Calculated properties

Q: What does PBEsol give for ZrTa₃Si₄ (Pm) (+3.6% shear strain between [001] and [010])?
A: The avg. NN distance rNN is 2.496 angstrom, the minimum first-shell distance around Zr is 2.616 angstrom and the distance from Zr to its farthest first-shell neighbor is 2.793 angstrom.

Q: What does PBEsol give for ordered Mg₀.₅Cd₀.₅Te (P4̄m2) (+2.4% uniaxial strain along [001], other dimensions held)?
A: The avg. NN distance rNN is 2.816 angstrom, the minimum first-shell distance around Cd is 2.834 angstrom and the distance from Cd to its farthest first-shell neighbor is 2.834 angstrom.

Q: What does PBE give for Ti₂NbVO₈ (Pmmm) (-1.5% biaxial strain in the (001) plane, other dimensions held)?
A: The avg. NN distance rNN is 1.958 angstrom, the minimum first-shell distance around Nb is 1.982 angstrom and the distance from Nb to its farthest first-shell neighbor is 1.995 angstrom.

Task: estimate the PBEsol result for Ti₂W₂Cu (Cm) (+2% uniaxial strain along [010], other dimensions held).
Answer: avg. NN distance rNN 2.668 angstrom, minimum first-shell distance around Ti 2.692 angstrom and distance from Ti to its farthest first-shell neighbor 3.299 angstrom

Q: What does r2SCAN give for InGa₂AlSb₄ (Pmm2) (-1.5% uniaxial strain along [100], other dimensions held)?
A: The avg. NN distance rNN is 2.673 angstrom, the minimum first-shell distance around In is 2.789 angstrom and the distance from In to its farthest first-shell neighbor is 2.792 angstrom.

Task: estimate the PBE result for ordered In₀.₅Ga₀.₅N (Pmn2₁) (+2% biaxial strain in the (001) plane, other dimensions held).
Answer: avg. NN distance rNN 2.039 angstrom, minimum first-shell distance around Ga 1.979 angstrom and distance from Ga to its farthest first-shell neighbor 2.059 angstrom

Task: estimate the PBE result for PdPtZn₂ (P4/mmm) (on the lattice of PdNiZn2).
Answer: avg. NN distance rNN 2.582 angstrom and average nearest-neighbor distance at the 8-coordinate Pt site 2.595 angstrom

Task: estimate the PBE result for BaCaHf2O6 (Fm-3m) (on the lattice of BaCaTi2O6).
Answer: avg. NN distance rNN 2.140 angstrom and average nearest-neighbor distance at the 6-coordinate Hf site 1.977 angstrom

Task: estimate the PBEsol result for rock-salt vanadium nitride (Fm3̄m) (on the lattice of TiN).
Answer: avg. NN distance rNN 2.103 angstrom and average nearest-neighbor distance at the 6-coordinate V site 2.103 angstrom

Q: What does PBE give for Y4Pd4AlBi (P4/m) (+3% uniaxial strain along [100], other dimensions held)?
A: The avg. NN distance rNN is 2.872 angstrom, the minimum first-shell distance around Y is 2.891 angstrom and the distance from Y to its farthest first-shell neighbor is 3.507 angstrom.

Task: estimate the r2SCAN result for AuAg₃In (R3m) (+1.5% biaxial strain in the (0001) plane, other dimensions held).
Answer: avg. NN distance rNN 2.913 angstrom, minimum first-shell distance around Ag 2.883 angstrom and distance from Ag to its farthest first-shell neighbor 3.068 angstrom

Q: What does PBE give for Mg₃MnTe₄ (P4̄m2) (+2.25% biaxial strain in the (001) plane, other dimensions held)?
A: The avg. NN distance rNN is 2.824 angstrom, the minimum first-shell distance around Mg is 2.854 angstrom and the distance from Mg to its farthest first-shell neighbor is 2.860 angstrom.